Simulation summary

## Pnnm CuSe2(001) on Pmc21 AlGaN2(010) [wurtzite (10-10)]
r²SCAN+rVV10 with HSE06 band edges results
remark: this method failed a lab check: a barrier's change between two metals on one substrate
n-type Schottky barrier height: 1.39 eV
p-type Schottky barrier height: 3.00 eV

## rhodium silicide (100) [P2_13]/tin dioxide (100) [P4_2/mnm], lattice match 3
r²SCAN+rVV10 with HSE06 band edges results
remark: this method failed a lab check: a barrier's change between two metals on one substrate
n-type Schottky barrier height: -0.260 eV
p-type Schottky barrier height: 3.11 eV

## vanadium aluminum carbide (0001) [P6_3/mmc]/indium fluoride (11-20) [R-3c], lattice match 3
r²SCAN+rVV10 with HSE06 band edges results
remark: this method failed a lab check: a barrier's change between two metals on one substrate
n-type Schottky barrier height: 0.652 eV
p-type Schottky barrier height: 5.79 eV

## Y5Ge3/germanium(100) contact
r²SCAN with HSE06 band edges results
n-type Schottky barrier height: 0.324 eV
p-type Schottky barrier height: 0.328 eV

## Co2MnSn(100) [Fm-3m]/sodium bromide (100) [Fm-3m]
r²SCAN+rVV10 with HSE06 band edges results
remark: this method failed a lab check: a barrier's change between two metals on one substrate
n-type Schottky barrier height: 1.44 eV
p-type Schottky barrier height: 3.90 eV

## molybdenum(110) bonded to orthorhombic perovskite-type calcium titanate (100)
r²SCAN+rVV10 with HSE06 band edges results
n-type Schottky barrier height: 0.102 eV

## platinum(001) bonded to bixbyite-type scandium oxide (110)
r²SCAN+rVV10 with HSE06 band edges results
n-type Schottky barrier height: 3.21 eV

## manganese antimonide (10-10) [P6_3/mmc]/germanium monosulfide (001) [Pnma]
r²SCAN+rVV10 with HSE06 band edges results
remark: this method failed a lab check: a barrier's change between two metals on one substrate
n-type Schottky barrier height: 1.27 eV
p-type Schottky barrier height: 0.418 eV

## scandium/germanium(111) contact
r²SCAN with HSE06 band edges results
remark: this method failed a lab check: a barrier's change between two nitrides or other such compounds on Si or Ge
n-type Schottky barrier height: 0.319 eV
p-type Schottky barrier height: 0.334 eV

## palladium diarsenide (110) [Pa-3]/barium stannate (110) [Pm-3m], lattice match 2
r²SCAN+rVV10 with HSE06 band edges results
remark: this method failed a lab check: a barrier's change between two metals on one substrate
n-type Schottky barrier height: -0.0955 eV
p-type Schottky barrier height: 2.68 eV

## monolayer PtTe2 on Tl(10-10)
r²SCAN+rVV10 with HSE06 band edges results
remark: this method failed a lab check: a barrier's change between two contacts, against spectra
n-type Schottky barrier height: 0.602 eV
p-type Schottky barrier height: 0.0492 eV

## palladium(100) [Fm-3m]/lithium fluoride (100) [Fm-3m]
r²SCAN+rVV10 with HSE06 band edges results
remark: this method failed a lab check: a barrier's change between two metals on one substrate
n-type Schottky barrier height: 6.27 eV
p-type Schottky barrier height: 5.58 eV

## NiSi on AlGaSb2(110)
r²SCAN with HSE06 band edges results
remark: this method failed a lab check: a barrier's change between two contacts on one III–V crystal; this method failed a lab check: a barrier's change between two nitrides or other such compounds on Si or Ge
n-type Schottky barrier height: 0.403 eV
p-type Schottky barrier height: 0.445 eV

## chromium(110) bonded to X2 oxyorthosilicate-type yttrium orthosilicate (−111)
r²SCAN+rVV10 with HSE06 band edges results
n-type Schottky barrier height: 2.47 eV

## NdCd(110) [Pm-3m]/zinc sulfide (110) [F-43m]
r²SCAN+rVV10 with HSE06 band edges results
remark: this method failed a lab check: a barrier's change between two metals on one substrate; 4f levels left out
n-type Schottky barrier height: 1.05 eV
p-type Schottky barrier height: 2.35 eV

## Fe3Ge on Ge(001)
r²SCAN with HSE06 band edges results
n-type Schottky barrier height: 0.546 eV
p-type Schottky barrier height: 0.107 eV

## tantalum diarsenide (100) [C2/m]/Y3GaO6(110) [Cmc2_1]
r²SCAN+rVV10 with HSE06 band edges results
remark: this method failed a lab check: a barrier's change between two metals on one substrate
n-type Schottky barrier height: 2.45 eV
p-type Schottky barrier height: 2.99 eV

## yttrium phosphide (100) [Fm-3m]/strontium stannate (010) [Pnma]
r²SCAN+rVV10 with HSE06 band edges results
remark: this method failed a lab check: a barrier's change between two metals on one substrate
n-type Schottky barrier height: -0.163 eV
p-type Schottky barrier height: 3.74 eV

## tantalum diboride (10-12) [P6/mmm]/calcium sulfide (100) [Fm-3m]
r²SCAN+rVV10 with HSE06 band edges results
remark: this method failed a lab check: a barrier's change between two metals on one substrate
n-type Schottky barrier height: 0.613 eV
p-type Schottky barrier height: 2.78 eV

## I4/mmm In(101) on Fm-3m AgCl(100)
r²SCAN+rVV10 with HSE06 band edges results
remark: this method failed a lab check: a barrier's change between two metals on one substrate
n-type Schottky barrier height: 0.960 eV
p-type Schottky barrier height: 1.40 eV

## Im-3m Mo(110) on Fm-3m BaF2(111), fit 2
r²SCAN+rVV10 with HSE06 band edges results
remark: this method failed a lab check: a barrier's change between two metals on one substrate
n-type Schottky barrier height: 2.18 eV
p-type Schottky barrier height: 6.66 eV

## Pd3Sn(100) [Pm-3m]/strontium zirconate (010) [Pnma]
r²SCAN+rVV10 with HSE06 band edges results
remark: this method failed a lab check: a barrier's change between two metals on one substrate
n-type Schottky barrier height: 2.66 eV
p-type Schottky barrier height: 2.64 eV

## Pm-3m TiIr3(100) on Pm-3m BaZrO3(100)
r²SCAN+rVV10 with HSE06 band edges results
remark: this method failed a lab check: a barrier's change between two metals on one substrate
n-type Schottky barrier height: 0.867 eV
p-type Schottky barrier height: 3.81 eV

## Hf on Ge(110)
r²SCAN with HSE06 band edges results
n-type Schottky barrier height: 0.470 eV
p-type Schottky barrier height: 0.183 eV
measured: Hf on Ge: Schottky barrier for electrons = 0.64 eV (300 K, n-type, highest reported value)